Calculated properties

r2SCAN+U gives orthorhombic CuCdO2 in Pmma, orthorhombic a heat of formation of -1.0 eV/atom.
r2SCAN predicts that hexagonal Mo3GaC2 in P-6m2, hexagonal has a heat of formation of -0.1 eV/atom.
r2SCAN+U gives monoclinic Mn4(SeO3)3(TeO3) in Pm, monoclinic a heat of formation of -1.5 eV/atom.
r2SCAN gives monoclinic Co2Ru5 in Cm, monoclinic a heat of formation of 0.0 eV/atom.
r2SCAN+rVV10 predicts that BiCuTiO4 in Pca21 has a heat of formation of -2.0 eV/atom.
r2SCAN+U predicts that monoclinic NiCoScF7 in P21/c, monoclinic has a heat of formation of -3.1 eV/atom.
r2SCAN gives rhombohedral Zn4MoO7 in R3, rhombohedral a heat of formation of -1.6 eV/atom.
r2SCAN+rVV10 gives B24C3O2 in Cm a heat of formation of -0.4 eV/atom.
r2SCAN predicts that monoclinic VNiSi2 in P21/m, monoclinic has a heat of formation of -0.3 eV/atom.
r2SCAN predicts that Mn2Co12P7 in P21/m has a heat of formation of -0.5 eV/atom.
r2SCAN+rVV10 predicts that orthorhombic Y2NbS5 in Pnma, orthorhombic (nonmagnetic calculation) has a heat of formation of -1.9 eV/atom.
r2SCAN gives tetragonal TaMoO in P4/mmm, tetragonal a heat of formation of -0.8 eV/atom.
r2SCAN predicts that tetragonal BaVC in P4/nmm, tetragonal has a heat of formation of -0.3 eV/atom.
r2SCAN+U predicts that orthorhombic CaY2NiO5 in Pnma, orthorhombic has a heat of formation of -3.1 eV/atom.
r2SCAN+U gives Co7TaO12 in P1 a heat of formation of -1.5 eV/atom.
r2SCAN+rVV10 gives trigonal Lu2In3P5 in P3m1, trigonal a heat of formation of -0.9 eV/atom.
r2SCAN+rVV10 predicts that trigonal Mn2Te2Se in P-3m1, trigonal has a heat of formation of -0.6 eV/atom.
r2SCAN+rVV10 gives rhombohedral PdSe in R-3m, rhombohedral a heat of formation of -0.2 eV/atom.
r2SCAN predicts that triclinic Zn4HfN4 in P1, triclinic has a heat of formation of -0.5 eV/atom.
r2SCAN predicts that trigonal MgScN in P3m1, trigonal has a heat of formation of -1.4 eV/atom.
r2SCAN predicts that tetragonal Mn9Pd9C2 in P42/m, tetragonal has a heat of formation of -0.2 eV/atom.
r2SCAN gives ScGa4N5 in P3m1 (no spin) a heat of formation of -0.9 eV/atom.
r2SCAN predicts that orthorhombic Pd3Ge2O5 in Pmn21, orthorhombic has a heat of formation of -1.0 eV/atom.
r2SCAN gives rhombohedral ScTiFeCo3GaAl in R3m, rhombohedral a heat of formation of -0.4 eV/atom.
r2SCAN gives cubic Ti2CrGe in F-43m, cubic a heat of formation of -0.3 eV/atom.
r2SCAN gives orthorhombic Sc2RhSb in Cmcm, orthorhombic a heat of formation of -0.8 eV/atom.
r2SCAN predicts that tetragonal Ni2Pd11Sn3 in P4/mmm, tetragonal has a heat of formation of -0.3 eV/atom.
r2SCAN gives Y5B2 in Pmm2 a heat of formation of -0.2 eV/atom.
r2SCAN predicts that Ga5Ge3 in C2/m has a heat of formation of 0.0 eV/atom.
r2SCAN gives hexagonal NaSiBO4 in P63, hexagonal a heat of formation of -2.7 eV/atom.
HSE06 gives triclinic Cs2NiFeO4 in P-1, triclinic a heat of formation of -1.5 eV/atom.
r2SCAN+rVV10 predicts that rhombohedral KNbSe2 in R3m, rhombohedral has a heat of formation of -1.2 eV/atom.